transition-state theory on HSE06-D3(BJ)//r2SCAN+rVV10 with a ωB97M-V cluster correction predicts that the reaction O-H* + InMe3 → O-InMe2* + CH4 (first ligand exchange) on Si(111), with one OH on each top Si atom (1.15 nm² cell) (remark: r2SCAN+rVV10 missed its lab check on barriers) has a log10 of the rate of crossing the barrier in s⁻¹ (from the gas at 1 Torr, per free site, 100 °C) of 0.3, a log10 of the rate of crossing the barrier in s⁻¹ (from the gas at 1 Torr, per free site, 200 °C) of 0.0, a log10 of the rate of crossing the barrier in s⁻¹ (from the gas at 1 Torr, per free site, 300 °C) of -0.2, a log10 of the rate of crossing the barrier in s⁻¹ (from the gas at 1 Torr, per free site, 400 °C) of -0.2, a log10 of the rate constant of crossing the barrier in s⁻¹ (from the adsorbed state, 100 °C) of 3.2 and a log10 of the rate constant of crossing the barrier in s⁻¹ (from the adsorbed state, 200 °C) of 5.2.
transition-state theory on r2SCAN+rVV10 predicts that the reaction O-SiH2(NHtBu)* + H2O2 → O-SiH(NHtBu)(OH)* + H2O (oxidant's insertion; following O-H* + SiH2(NHtBu)2 → O-SiH2(NHtBu)* + tBuNH2; the grafted Si is bonded to one O of the surface) on α-cristobalite SiO2(101) with a single-silanol density of 4.9 nm⁻² (1.63 nm² surface cell) (remark: not checked against measurements) has a log10 of the rate of crossing the barrier in s⁻¹ (from the gas at 1 Torr, per free site, 100 °C) of -3.8, a log10 of the rate of crossing the barrier in s⁻¹ (from the gas at 1 Torr, per free site, 200 °C) of -2.8, a log10 of the rate of crossing the barrier in s⁻¹ (from the gas at 1 Torr, per free site, 300 °C) of -2.1, a log10 of the rate of crossing the barrier in s⁻¹ (from the gas at 1 Torr, per free site, 400 °C) of -1.6, a log10 of the rate constant of crossing the barrier in s⁻¹ (from the adsorbed state, 100 °C) of -2.4 and a log10 of the rate constant of crossing the barrier in s⁻¹ (from the adsorbed state, 200 °C) of 0.6.
transition-state theory on r2SCAN+rVV10 gives the reaction Si3H8(g) → Si3H7* + H* (dissociative adsorption) at the two atoms of one dimer (bare Ge and bare Ge) on Ge(001)-(2×1) with all other surface sites capped by H (surface cell area 2.56 nm²) (remark: this method missed its lab check on barriers) a log10 of the rate of crossing the barrier in s⁻¹ (from the gas at 1 Torr, per free site, 300 °C) of 1.4, a log10 of the rate of crossing the barrier in s⁻¹ (from the gas at 1 Torr, per free site, 400 °C) of 1.2, a log10 of the rate of crossing the barrier in s⁻¹ (from the gas at 1 Torr, per free site, 500 °C) of 1.1, a log10 of the rate constant of crossing the barrier in s⁻¹ (from the adsorbed state, 300 °C) of 8.8, a log10 of the rate constant of crossing the barrier in s⁻¹ (from the adsorbed state, 400 °C) of 9.3 and a log10 of the rate constant of crossing the barrier in s⁻¹ (from the adsorbed state, 500 °C) of 9.6.